MnCrO3(OH) (Pm)
functional: r2SCAN+U
incompressibility: 194 GPa

Na4ReO4N (I4, tetragonal)
functional: r²SCAN
incompressibility: 48 GPa

zinc-blende InAs (F-43m)
functional: r2SCAN+rVV10
incompressibility: 60 GPa
lab value: bulk modulus = 57.94 GPa

ErMoB4 (Cmmm, orthorhombic)
functional: GGA-PBE
incompressibility: 220 GPa

Er2Ir3PtSi4 (P-4m2, tetragonal)
functional: GGA-PBE
incompressibility: 178 GPa

La2SiN3H (Immm, orthorhombic)
functional: r²SCAN
incompressibility: 167 GPa

BaPtAs2 (Cmcm)
functional: r2SCAN+rVV10
incompressibility: 62 GPa

ZrRu3C (Pm-3m, cubic)
functional: r²SCAN
incompressibility: 277 GPa